First-principles data

Ba3Mg2Cu2As4 [P-3m1] by PET-OMat-S (machine-learned potential) (remark: without LO-TO splitting) -> highest zone-center phonon 278 cm⁻¹
Na2Mg2AsBi [P4mm] by PBEsol (remark: without LO-TO splitting) -> highest zone-center phonon 282 cm⁻¹
HfTi3Al2 [P-3m1] by PBEsol (remark: without LO-TO splitting) -> highest zone-center phonon 349 cm⁻¹
Lu6As2PSb3 [C2/m], cell parameters taken from La6As2PSb3 by PBEsol (remark: without LO-TO splitting) -> highest zone-center phonon 169 cm⁻¹
Al6PAs5 [P-4m2] by PBEsol (remark: without LO-TO splitting) -> highest zone-center phonon 428 cm⁻¹
CdHg3STe3 [Amm2], +0.8% (001) biaxial strain by r²SCAN (remark: without LO-TO splitting) -> highest zone-center phonon 211 cm⁻¹
YZrF6 [Fm-3m] by SevenNet-0 (machine-learned potential) (remark: without LO-TO splitting) -> highest zone-center phonon 452 cm⁻¹
Mg2LuAg [F-43m] by PET-OMAD-S (machine-learned potential) (remark: without LO-TO splitting) -> highest zone-center phonon 243 cm⁻¹
TaNb2W3 [Amm2] by HSE06 (remark: without LO-TO splitting) -> highest zone-center phonon 246 cm⁻¹
Ag2In2SeS3 [C2], +1.5% biaxial strain in the (001) plane, other dimensions held by HSE06 (remark: without LO-TO splitting) -> highest zone-center phonon 312 cm⁻¹
PbGeSn2S3Se [Pm] by PBEsol (remark: without LO-TO splitting) -> highest zone-center phonon 227 cm⁻¹
Li2ScTlS2Se2 [P1], uniaxial strain ∥ [010]: -0.75% by PET-MAD-S 1.6 (machine-learned potential) (remark: without LO-TO splitting) -> highest zone-center phonon 366 cm⁻¹